Formula	Symmetry	Theory	Remark	Result
Zr2Pt9In	P4/mmm, no. 123	r2SCAN	-	mean atomic volume 16.2 Å^3/atom
SrRuAs2	P4/nmm, no. 129	r2SCAN	-	reflectance at a wavelength of 450 nm 39 %; reflectance at a wavelength of 550 nm 54 %; reflectance at a wavelength of 633 nm 50 %; reflectance at a wavelength of 650 nm 50 %
C12H32CaO19	C2	r2SCAN+rVV10	-	electric field gradient (EFG) Vzz at calcium nuclei -2.08 ×10²¹ V/m²; asymmetry parameter of the electric field gradient at Ca 0.98; size of the Ca NMR quadrupolar coupling CQ 2.05 MHz; highest zero-field quadrupole resonance frequency of the Ca nuclei 0.395 MHz
Sc4IrGa12	Im-3m	r2SCAN	metallic, and in good metals electrons carry most of the heat	B/G 1.77; vl 4.99 km/s; shear-wave speed cs 2.83 km/s; average speed of sound 3.15 km/s; characteristic Debye temperature Θ 365 K; κL,min 0.90 W m⁻¹ K⁻¹
Nd3Rh4Sn13	Pm-3n	r2SCAN	-	electronic density of states at the Fermi level N(EF) 0.31 per eV per atom
Li4MgRh3O8	R-3m	r2SCAN	-	electric field gradient (EFG) Vzz at magnesium nuclei 0.40 ×10²¹ V/m²; asymmetry parameter of the electric field gradient at Mg 0.00; size of the Mg NMR quadrupolar coupling CQ 1.93 MHz; highest zero-field quadrupole resonance frequency of the Mg nuclei 0.579 MHz; electric field gradient (EFG) Vzz at rhodium nuclei -4.30 ×10²¹ V/m²; asymmetry parameter of the electric field gradient at Rh 0.70
Ba5Zn4Al	P4/mmm, no. 123	r2SCAN	-	plasma energy 4.00 eV; vF,rms 5.66 ×10⁵ m/s; ρλ 18.0 ×10⁻¹⁶ Ω m²; minimum plasma frequency 3.52 eV; maximum Drude plasma frequency 4.22 eV; product of resistivity and electron mean free path along the most favourable axis 15.6 ×10⁻¹⁶ Ω m²
LaAl	Pbcm, no. 57	r2SCAN	-	formation energy per atom -0.46 eV per atom
CeNiGa	Pnma	r2SCAN	-	partial DOS of Ce 5d states at EF per eV and Ce atom 0.52; partial DOS of Ce 4f states at EF per eV and Ce atom 2.02; partial DOS of Ni 3d states at EF per eV and Ni atom 0.44; partial DOS of Ga 4s states at EF per eV and Ga atom 0.020; partial DOS of Ga 4p states at EF per eV and Ga atom 0.42
La3Fe2C6	P21/m, no. 11	r2SCAN	-	electronic density of states at the Fermi level N(EF) 0.27 per eV per atom
Ni2MnGeO6	R3, no. 146	r2SCAN+U	-	size of the Ge NMR quadrupolar coupling CQ 10.2 MHz; highest zero-field quadrupole resonance frequency of the Ge nuclei 1.71 MHz
Gd2Mo4O15	P-1, no. 2	r2SCAN	-	n(O 2p) per atom summed over filled states 4.7; oxygen 2p band centre (filled states only, valence band top at zero) -2.10 eV